{"formula": "reconstructed clean monoclinic HfO₂(001) after O → 2 Cl replacement at a density of 5.7 per nm²", "case": "recoil ejection of HfCl4 from the surface, one trajectory at a recoil energy of 3.703 eV, collective outward-normal kick to HfCl₄ including bridging ligands, 1 Hf-O and 2 Cl-Hf surface bonds, Hf 1.98 Å below the highest atom, 1.06 nm² cell, 0 K", "xc": "r²SCAN molecular dynamics", "remark": "may be off, as the trajectory didn't conserve energy well", "greatest atomic displacement in the substrate at the instant the recoiling HfCl₄ escapes [Å]": 0.29}
{"formula": "the gas-phase protolysis ReCl5 + (CH3)2NNH2 → Re(CH3N(CH3)NH)Cl4 + HCl", "xc": "ωB97X-D3(BJ)", "S(products) − S(reactants) at 298 K and 1 bar [J/(mol K)]": -30.9, "ZPE correction to ΔH_rxn [kJ mol⁻¹]": -8.4}
{"formula": "gas-phase protolysis TaH3Cp2 + CH3C(O)OH → TaH2(CH3C(O)O)Cp2 + H2", "xc": "ωB97M-V//ωB97X-D3(BJ)", "Eckart tunneling correction factor for the highest transition state at 100 °C": 1.2, "Eckart tunneling correction factor for the highest transition state at 200 °C": 1.1, "Eckart tunneling correction factor for the highest transition state at 300 °C": 1.1, "Eckart tunneling correction factor for the highest transition state at 400 °C": 1.1}
{"formula": "polar orthorhombic (Pca21) ZrO2 with Ba on 6.25% of the cation sites and compensating vacancies on 3.12% of the O sites", "case": "clamped to the polar phase's (001) plane at -2% biaxial strain, in its own lowest orientation, one quasi-random Zr30Ba2O62 cell", "xc": "r²SCAN+rVV10", "remark": "not checked against measurements", "shortest pseudocubic lattice parameter [Å]": 4.955, "intermediate-length cell edge in the pseudocubic setting [Å]": 5.209, "long-axis lattice parameter of the pseudocubic cell [Å]": 5.336}
{"formula": "gas-phase abstraction Ir(EtCp)(CO)2 + H → Ir(cyclo[C(CH2CH2)CHCHCHCH])(CO)2 + H2", "xc": "r²SCAN-D4//ωB97X-D3(BJ)", "remark": "the same calculation in ωB97M-V missed its lab check on activation energies", "enthalpy of the doublet transition state relative to the separated reactants at 298 K [kJ mol⁻¹]": 9.0}
{"formula": "one Pt adatom on freestanding perfect 1H-WSe₂ monolayer with the in-plane lattice expanded by 4% biaxially", "case": "at its most stable site", "xc": "r²SCAN+rVV10", "out-of-plane distance from the center plane of the sheet [Å]": 1.06, "Pt Bader charge [e]": -0.52, "μ_Pt (Hirshfeld) [μ_B]": 0.00, "total spin moment of the cell [μ_B]": 0.0, "shortest platinum–tungsten distance [Å]": 2.35, "shortest platinum–selenium distance [Å]": 2.41}
{"formula": "dipalladium silicide", "sg": "P6̄2m", "case": "vacancy-mediated migration of calcium, replacing palladium, with a palladium-site vacancy as its partner", "xc": "r2SCAN", "remark": "not checked against measurements; activation energies built on it missed their lab check", "migration barrier within the (001) plane [eV]": 1.11, "Em (3D), upper bound [eV]": 2.34, "peak energy of the highest impurity–vacancy exchange step, measured from the most strongly bound impurity–vacancy pair [eV]": 0.42}
{"formula": "hexagonal La2O3", "sg": "P-3m1", "case": "Hf on La's site next to a vacancy of La, charge +1, spin 1/2, about C1 symmetry, nucleus: La with 8 O at 2.29 to 2.95 Å, 2.79 Å from the atom with the most spin", "xc": "DD-PBE0 on HSE06 geometries", "remark": "a lower, rearranged state exists; the isotropic part lacks core polarization", "isotropic hyperfine constant a_iso of ¹³⁹La [MHz]": -10.1, "b(¹³⁹La) (A∥ = a_iso + 2b) [MHz]": 2.92}
{"formula": "InGaZnO4 (R3m) with Ce on 11.1% of the Zn sites (1.4×10²¹ cm⁻³)", "case": "crystal with Ga and Zn in separate layers, periodic array of neutral dopants, at the undoped r2SCAN lattice, no spin-orbit coupling", "xc": "LAK on r²SCAN geometries", "remark": "the same calculation in HSE06 missed its lab check", "computed host band gap change from the same number of free electrons alone (jellium countercharge, no dopant atoms) [eV]": 0.017, "upward shift of the absorption onset energy (pristine host, same electron density, uniform neutralising background) [eV]": 1.343, "electron optical effective mass (undoped host, same electron concentration, jellium background) [mₑ]": 0.465, "unscreened plasma frequency of the undoped host with the same number of electrons in a jellium background [eV]": 2.01}
{"formula": "macedonite (lead titanium oxide)", "case": "Re(Ti) defect", "xc": "r2SCAN", "rhenium Bader net charge at a total defect charge of +3 [e]": 3.08, "rhenium Bader net charge at a total defect charge of +2 [e]": 2.84, "rhenium Bader net charge at a total defect charge of +1 [e]": 2.58, "rhenium Bader net charge at a total defect charge of 0 [e]": 2.31}
{"formula": "interstitial Si near the interface of SiO2 on Si(001) (model 3)", "case": "1.0 Å inside a-SiO₂ from interface 1, coordinated by 3 O (q = +2) or by 1 H and 3 Si (q = 0)", "xc": "HSE06", "remark": "one site in one model; the defect moves or rebonds away from this site", "total spin moment in charge state +1 [μ_B]": 1, "shortest bond length of the Si atom, to H, charge state +1 [Å]": 1.478, "IAO partial charge on Si (charge state +1) [e]": 0.56, "largest local magnetic moment by Hirshfeld analysis, on Si, charge state +1 [μ_B]": 0.61}
{"formula": "tetragonal (P42/nmc) Hf0.75Zr0.25O2 with Al on 6.25% of the cation sites and compensating vacancies on 1.56% of the O sites", "case": "stress-free, one quasi-random Hf23Zr7Al2O63 cell", "xc": "r²SCAN+rVV10", "remark": "this method missed its lab check; the tetragonal cell is distorted, and is tetragonal only on average", "ΔE relative to the polar Pca2_1 phase [meV per formula unit]": 23.3}